Calculated properties

Calculations on L12 VPd₃ with r²SCAN yield a magnetic moment of 0.35 μB/atom.
Calculations on RuIr2Co2 [R-3m] with r²SCAN yield a magnetic moment of 0.96 μB/atom.
With PBEsol+U, we obtain for the (100) surface of PrRh2Si2 [I4/mmm] (4.0 Å film) a magnetic moment of 0.43 μB/atom.
With GGA-PBEsol, we obtain for the (112̄0) surface of rhombohedral Co₂NiCu [R3m] (6.2 Å thick layer) a magnetic moment of 1.00 μB/atom.
With HSE, we obtain for SmRhO3 [Pnma] a magnetic moment of 1.00 μB/atom.
With GGA-PBEsol, we obtain for the (10-11) surface of Co2Pd3 [R-3m] (9.2 Å film) a magnetic moment of 0.92 μB/atom.
Calculations on the (100) surface of WCo2Pt [I-4m2] (7.3 Å film) with r²SCAN yield a magnetic moment of 0.70 μB/atom.
With LDA+SOC, we obtain for rhombohedral ScCrAs₂ [R3̄m] a magnetic moment of 0.66 μB/atom.
Calculations on a (110)-cut slab of Zr₂MnRh (~11 Å thick) with EV93 yield a magnetic moment of 0.23 μB/atom.
Calculations on cubic manganese hexafluorotitanate [Fm3̄m] with HSE yield a magnetic moment of 0.62 μB/atom.
Calculations on monoclinic CrSeI [P2₁/m] with TM yield a magnetic moment of 1.00 μB/atom.
Calculations on a 2D sheet of monoclinic Mn₂GeBr₆ [C2/m] (1-layer) with LDA+U yield a magnetic moment of 1.11 μB/atom.